* pristine Ru(0001), reaction Ta(NMe2)5 → C10H29N5Ta* + H* (by C-H scission; Ta(NMe2)5 = pentakis(dimethylamido)tantalum) at a full inhibitor layer of (dimethylamino)trimethylsilane (bound by SiMe3(NMe2) → SiC5H14N* + ½ H2; 1.9 per nm²), 1.57 nm² cell: r²SCAN+rVV10 (remark: not checked against measurements; the inhibitors move aside, over an unknown barrier) reaction energy before product desorption, relative to the separated reactants 0.00 eV
* pristine Mo(110), reaction Ru(EtCp)2 → C14H17Ru* + H* (by C-H scission; Ru(EtCp)2 = bis(ethylcyclopentadienyl)ruthenium) at a full inhibitor layer of bis(dimethylamino)dimethylsilane (bound by SiMe2(NMe2)2 → SiC6H17N2* + ½ H2; 2.0 per nm²), 1.54 nm² cell: rev-vdW-DF2//r²SCAN+rVV10 (remark: not checked against measurements; the inhibitors move aside, over an unknown barrier) reaction energy before product desorption, relative to the separated reactants -0.67 eV